First-principles data

formula & symmetry & functional & result \\
\hline
Ni$_{5}$Fe & C2/m, #12 & r2SCAN & nearest neighbours (Ni–Ni) 2.46 Å; nearest neighbours (Fe–Ni) 2.47 Å \\
RhNiScGe$_{3}$ & I4/mmm, #139 & r2SCAN & nearest neighbours (Ni–Ge) 2.26 Å; nearest neighbours (Rh–Ge) 2.44 Å; nearest neighbours (Sc–Ge) 3.03 Å \\